Computed values

Calculations on Se on C's site in 4H-SiC (P63mc) (4H polytype, hexagonal (h) C site, neutral, averaged over directions) with r²SCAN + T-matrix and Boltzmann transport (remark: this method missed its lab check) yield a threshold defect concentration (lowering the lattice thermal conductivity at 300 K by 10%) of 2.3e+18 cm⁻³ and a threshold defect concentration (lowering the lattice thermal conductivity at 300 K by 50%) of 4.9e+19 cm⁻³.
Calculations on Fe_Zn in indium gallium zinc oxide (R3m) (ordered model, charge +1, 5 unpaired electrons, no free-carrier scattering, averaged over directions) with r²SCAN + T-matrix and Boltzmann transport (remark: this method missed its lab check on dopants that give free carriers; the defect's scattering is probably a little low; leaves out scattering by the defect's spin or reorientation; the real, disordered material conducts heat much less well) yield a threshold defect concentration (lowering the lattice thermal conductivity at 300 K by 10%) of 2.9e+20 cm⁻³.